| Crystal | Symmetry | System | Method | Remark | Result |
|---|---|---|---|---|---|
| SiOCH, modeled as methylated amorphous SiO2 with 2.8 Si-CH3 and 1.4 OH per nm² | - | reaction O-H* + Ru(PhEt)(Et-chd) → O-Ru(PhEt)(Et-chd·H)* (Ru(PhEt)(Et-chd) = (1-ethyl-1,4-cyclohexadiene)(ethylbenzene)ruthenium) at a full inhibitor layer of butylphosphonic acid (bound by BuPO3H2 + OH* → PC4H10O3* + H2O; 0.7 per nm²), 1.45 nm² cell, gas at 10 Pa | transition-state theory on rev-vdW-DF2//r2SCAN+rVV10 | not checked against measurements; one patch of a glass that a learned potential made; the product can fall back, so it assumes a further step that takes 1 s; the slab may have a lower form; with estimated vibrations | log10 of the net rate per site in s⁻¹ at 150 °C, ignoring competing reactions -19.5; log10 of the net rate per site in s⁻¹ at 250 °C, ignoring competing reactions -18.9; log10 of the net rate per site in s⁻¹ at 350 °C, ignoring competing reactions -18.4 |
| the gas-phase dissociative ionization e⁻ + MnCp(OH) → Mn(OH) + Cp⁺ + 2 e⁻ | - | - | ωB97M-V//ωB97X-D3(BJ) | not checked against measurements | 0 K thermochemical limit for the reaction 11.66 eV |
| bare Mo(110) versus amorphous SiO2 with 4.1 OH per nm² | - | initial uptake of MoCl5 after the inhibitor pentanenitrile (100 Pa; a full layer wherever it stays), precursor at 10 Pa | transition-state theory on optB88-vdW//r2SCAN+rVV10 (no better than guessing on published processes) | r2SCAN+rVV10 missed its lab check on sticking probabilities; first steps on ideal surfaces, not a film's selectivity; one patch of a glass that a learned potential made; the limits are for a further step that takes 1 s or no time; the slab has a lower form; this approach missed its lab check on selectivity; uptake on Mo(110) may be too high; uptake on SiO2 may be too low | lower bound on log10(r_uptake on Mo(110) / r_uptake on SiO2) at 400 °C -1.7; lower bound on log10(r_uptake on Mo(110) / r_uptake on SiO2) at 550 °C -4.0; upper estimate of log10 of the uptake rate on Mo(110) relative to SiO2 at 400 °C 0.4; upper estimate of log10 of the uptake rate on Mo(110) relative to SiO2 at 550 °C 1.0 |
| wurtzite AlN with Mg on 12.5% of the cation sites and Si on 12.5% of the cation sites | - | stress-free, one quasi-random Al36Mg6Si6N48 cell, single domain | DFT-LDA | not checked against measurements | second-order elastic constant C11 370 GPa; second-order elastic constant C12 138 GPa; second-order elastic constant C13 111 GPa; second-order elastic constant C33 341 GPa; second-order elastic constant C44 109 GPa |
| a-InGaZnO4 slab with 6.9 surface OH per nm² | - | tetrakis(dimethylamido)hafnium adsorbed on a full inhibitor layer of (dimethylamino)trimethylsilane (bound by SiMe3(NMe2) + H* → SiC3H9* + C2H7N; 3.4 per nm²), less one molecule per cell,, 1.16 nm² cell | optB88-vdW//r2SCAN+rVV10 | not checked against measurements; one patch of a glass that a learned potential made; the slab has a lower form | adsorption energy of the intact molecule, negative when bound -1.07 eV |
| CH3C(CH)CH3 adsorbate on the mixed molybdenum/nitrogen termination of beta-Mo2N(001) | - | - | rev-vdW-DF2 | this method missed its lab check; some starts fell apart, so it may be short-lived | E_form using CH4 gas and H2 gas as references 2.29 eV |
| PSG with a cation fraction P/(P + Si) of 1/9 (model Si32P4O74) | - | reaction Si-O + HF → Si-F + H-O of one molecule with one Si-O bond, at one 1.6 Å bond picked as typical, with the attacked Si bonded to 4 O, and the leaving O to 2 Si at an angle of 156° to the bond | r2SCAN+rVV10 | the glass is a bond-switching model | ZPE correction to the energy of the reactant complex (relative to the isolated molecule and pristine glass) 0.07 eV; ZPE correction to the TS energy (relative to the gas-phase molecule and the empty glass) 0.04 eV; ΔE_ZPE for the reaction (starting from the free gas and the empty glass) 0.10 eV |
| bare molybdenum(110) | - | reaction Ru(EtCp)2 → Ru(EtCp)* + EtCp* (Ru(EtCp)2 = bis(ethylcyclopentadienyl)ruthenium) at a full inhibitor layer of butanal (bound by butanal → C4H7O* + ½ H2; 5.9 per nm²), 1.54 nm² cell | optB88-vdW//r2SCAN+rVV10 | not checked against measurements; a structure isn't fully relaxed; from a constrained structure, not a true saddle; its electronic state is in doubt | ΔE‡ relative to the separated reactants 7.76 eV; activation energy from the adsorbed state 8.54 eV; ΔETS, inhibited minus uninhibited surface, each at its best site 9.93 eV |
| Si dangling bond (Si_2Ge≡Si•) near the interface between nitrided SiO2 and Si0.75Ge0.25(110) strained to the Si lattice | - | 0.7 Å into the Si0.75Ge0.25 from interface 1 | HISS | one site in one model; one charge is only metastable; the same calculation in HSE06 failed its lab check on Si and SiC | trap energy ET − EV for the +1/0 transition, with respect to the Si0.75Ge0.25 valence band -0.05 eV |
| gas-phase dissociative electron attachment e⁻ + Ga(OEt) → Ga + OEt⁻ | - | - | r2SCAN-D4//ωB97X-D3(BJ) | not checked against measurements | 0 K thermochemical limit for the reaction 2.42 eV |
| surface reaction CHCCHCCH_ads → CHCCHCC_ads + H_ads on single-crystal Ru(0001) | - | - | harmonic transition-state theory on RPBE//rev-vdW-DF2 | - | log10 of the rate constant of the forward reaction in s⁻¹ at 200 °C 4.9; log10 of the rate constant of the forward reaction in s⁻¹ at 300 °C 6.4; log10 of the rate constant of the forward reaction in s⁻¹ at 400 °C 7.4; log10(k_rev/s⁻¹) at 300 °C, per site at unit coverages 6.5 |
| reaction Al(N(CH3)2)2(iPr-amd)* → Al(N(CH3)2)(iPr-amd)* + N(CH3)2* on Al-terminated θ-CuAl2(001) | - | iPr-amd: N,N'-diisopropylacetamidinate | rev-vdW-DF2 | this method puts whole depositions too far uphill | energy change of the surface reaction, each species adsorbed on its own -0.14 eV |
| polar orthorhombic (Pca21) HfO2 with Mg on 3.12% of the cation sites and compensating vacancies on 1.56% of the O sites | - | (111) film at +1% biaxial strain, one quasi-random Hf31MgO63 cell, uniform polarization reversal through the tetragonal structure | DFT-LDA | not checked against measurements; the tetragonal structure is distorted | switching barrier Eb 58.8 meV per formula unit; reaction energy of polarization switching, E_final − E_initial, without dopant rearrangement 7.6 meV per formula unit; half the switched polarization along c 50.6 μC/cm² |
| CH2CCHCCH2(a) → CH2CCHCCH(a) + H(a) on the Al-terminated (100) face of RuAl | - | - | RPBE//rev-vdW-DF2 | not checked against measurements | energy change of the surface reaction, each species adsorbed on its own 0.59 eV |
| α-Al2O3 | R-3c | Pb(Al) center, charge -1, atom: Pb with 6 O at 2.19 to 2.47 Å, part of the defect | r2SCAN ΔSCF | such values missed their lab check, which had only other elements; the frozen core may make Pb's shifts too large | Pb 4f BE shift referenced to the lead-on-aluminum defect with charge +1 -2.68 eV; initial-state contribution to the Pb 4f core-level shift relative to substitutional Pb on the Al site in charge state +1 -2.83 eV; final-state contribution to the Pb 4f core-level shift relative to Pb on the Al site in charge state +1 0.15 eV |
| surface reaction CH3CH_ads → CH2CH_ads + H_ads on single-crystal Ir(211) | - | - | RPBE//rev-vdW-DF2 | - | forward activation barrier from the adsorbed reactant 0.40 eV |
| amorphous HfO2 with 6.7 OH per nm² | - | reaction Hf(NMe2)4 → HfC8H24N4(H)* (in which the surface's O-H bond parts, with what it took from the surface in brackets; Hf(NMe2)4 = tetrakis(dimethylamido)hafnium) at a full inhibitor layer of benzenethiol (bound by PhSH + OH* → C6H5S* + H2O; 4.2 per nm²), 1.19 nm² cell, gas at 10 Pa | transition-state theory on rev-vdW-DF2//r2SCAN+rVV10 | not checked against measurements; a product has no bond to the surface, and might desorb; an unconfirmed saddle; one patch of a glass that a learned potential made; other bonds change too; with estimated vibrations | log10 of the rate constant of the reverse reaction in s⁻¹ at 250 °C -1.9 |
| gaseous TiCl3(OiPr)⁻ | - | doublet, anion of: trichloro(isopropoxo)titanium | ωB97X-D3(BJ) | - | OiPr spin population (Hirshfeld) 0.01 |
| polar Pca2₁ phase of ZrO2 with 6.25 cat.% Ti | - | clamped to the polar phase's (001) plane at 0% biaxial strain, in its own lowest orientation, one quasi-random Zr30Ti2O64 cell | HSE06 on r2SCAN+rVV10 geometries | not checked against measurements | total energy relative to the ferroelectric orthorhombic (Pca2_1) film 0.0 meV per formula unit |
| Si(001)-2×1 with adsorbed H on all spectator sites | - | band of the symmetric Ge-H stretch of GeH3 bonded to Si (one mode per cell) at the reacting site after the step Ge2H6(g) → GeH3* + GeH3* (at neighbouring atoms of two dimers in one row (bare Si and bare Ge)), 2.4 nm² cell | r2SCAN+rVV10 | the product may have lower forms | harmonic frequency 2124 cm^-1; fundamental frequency in the Morse oscillator model 2046 cm^-1; harmonic frequency of the deuterated isotopologue (D replacing H) 1506 cm^-1 |
| rearranged amorphous Si3N4 with NH2 and NH groups | - | one impact of a neutral 25 eV Ar atom, incident along the normal, aimed at a point 0.1 Å from the middle of the widest gap between the top atoms, on a line that passes 1.87 Å from H 2.1 Å below the top and 0.54 Å from N 3.1 Å below the top, slab at 0 K, at the moment of the greatest force on the projectile | r2SCAN molecular dynamics | one trajectory, not a mean; a learned potential made the glass | force felt by the impacting particle 21.5 eV/Å; distance r from the incident particle to the nearest N atom 1.72 Å; depth z of the projectile (z = 0 at the topmost host atom, z > 0 below) 1.84 Å |
| wurtzite GaN | - | V(N)-P(N) associate, in its lowest form at each charge | DFT (r2SCAN) | not checked against measurements | minimum principal component of the elastic dipole tensor, charge state -1, Fermi level at the valence band maximum (positive for expansion) 5.0 eV; middle of the three eigenvalues of the elastic dipole P, charge state q = -1, Fermi level pinned at the VBM, P > 0 for expansion 11.6 eV; maximum eigenvalue of the elastic dipole tensor Pij for q = -1 and EF = E_VBM (positive = expansive) 28.8 eV |
| wurtzite GaN doped with 16.7% Lu on the cation sites | - | (0001) film at +2% biaxial strain, one quasi-random Ga40Lu8N48 cell | DFT (r2SCAN) | the same calculation in HSE06 missed its lab check | theoretical VBM–CBM gap (counting any defect levels) 2.10 eV |
| gas-phase dissociative electron attachment e⁻ + RhCp(CO)(CNMe) → RhCp(CO)⁻ + CNMe | - | CNMe: methyl isocyanide | r2SCAN-D4//ωB97X-D3(BJ) | not checked against measurements | 0 K thermochemical limit for the reaction 0.95 eV |
| RhCl3 adsorbed on Rh(111) | - | - | r2SCAN+rVV10//rev-vdW-DF2 | the same calculation in rev-vdW-DF2 missed its lab check; some starts fell apart, so it may be short-lived; the slab's lower magnetic state isn't used | adsorption energy E_ads (negative = bound) -5.32 eV; formation energy relative to Rh(s), HCl(g) and H2(g) -2.71 eV |
| cubic BAs | F-43m | Co(B) center, in its lowest form at each charge | DFT (r2SCAN) | not checked against measurements | relaxation volume ΔV_rel of the -1 charge state, Fermi energy at the valence band edge 11.5 Å³; charge-state -1 relaxation volume, Fermi level pinned to the conduction band edge 12.6 Å³; strain derivative of the defect formation energy, dE_f/dε, for biaxial tension in the (001) plane, q = -1, EF at the VBM -155 meV/%; rate of change of formation energy with axial tensile strain, stress applied along [110] only, charge -1, electron chemical potential at the valence band maximum -76 meV/% |
| gaseous W(PF3)2⁺ | - | quartet, cation of: bis(trifluorophosphine)tungsten | B2GP-PLYP-D3(BJ)//ωB97X-D3(BJ) | a ground state's spin is unsure | electronic energy of the sextet state with respect to the quartet state 0.18 eV |
| (110)-oriented TiO2/SnO2 superlattice in the rutile structure | - | 2 and 2 cation planes in turn, stress-free, space group P-1 | DFT-LDA | not checked against measurements | theoretical VBM–CBM gap 1.98 eV |
| pair of neutral Sr and Pd atoms in vacuum | - | lowest electronic state found, classical scattering by the repulsive part of the potential, by centre-of-mass energy | scalar-relativistic ωB97M-V | not checked against measurements | transport cross section at 100 eV 4.64 Å²; transport cross section at 300 eV 3.04 Å²; transport cross section at 1000 eV 1.75 Å²; transport cross section at 3000 eV 0.914 Å² |
| gaseous Ru(OH)2 | - | name: dihydroxoruthenium | ωB97X-D3(BJ) | - | Ru(center)–O(ligand) distance 1.905 Å; θ_O-Ru-O 179 ° |
| NiSi2 | Fm-3m | freestanding 1.55-nm-thick (111)-oriented thin film, 15 atomic layers, both faces Si-terminated and cut 0.78 Å above the next Ni layer, 300 K, current along [1-21] | DFT (r2SCAN) | not checked against measurements | ballistic electrical conductance per unit width with a rigid -0.2 eV shift of the Fermi level 7.32 G₀/nm; ballistic electrical conductance per unit width with a rigid -0.1 eV shift of the Fermi level 8.16 G₀/nm; ballistic electrical conductance per unit width with a rigid +0.1 eV shift of the Fermi level 10.7 G₀/nm; ballistic electrical conductance per unit width with a rigid +0.2 eV shift of the Fermi level 10.1 G₀/nm |
| [Cr(H2O)6]³⁺(aq) ⇌ [Cr(OH)(H2O)5]²⁺(aq) + H⁺(aq) | - | - | ωB97M-V/SMD//B3LYP-D4 with no outer waters and a literature proton hydration energy | this method missed its lab check; the method's mean absolute error on like measurements is 4.1 log units | acid ionization constant (pK_a) at 25 °C -5.8; standard molar Gibbs energy of reaction at 25 °C -32.9 kJ/mol |